First-principles data

SevenNet-0 (machine-learned potential) run on ordered NbPSe0.25S0.75 (space group C2) finished: ΔE_f = -0.83 eV per atom
DFT (r2SCAN) run on ordered TlIn0.5Ga0.5Se2 (space group I-42m) finished: direction-averaged hole mass m_h (harmonic mean) = 0.630 m_e